crystal; system; theory; remark; mean H-N ICOHP for added H bonded to 1 N [eV]; mean H-N bond order (ICOBI) for added H bonded to 1 N
GaN(101̄0) surface carrying 6.1 adsorbed hydrogen atoms per nm², with no adsorbates beforehand; 0.99 nm² cell; r2SCAN+rVV10; from a provisional projection; -8.71; 0.87